Computed values

According to r2SCAN+rVV10, Ca2SnI3 (P-3m1) (remark: the crystal is unstable) has a reaction energy for release of solid iodine of 1.96 eV per I atom. At the r2SCAN+D4 level, Sc2I2Br (C2/m) (remark: the crystal is unstable) shows a reaction energy for release of solid iodine of 1.93 eV per I atom.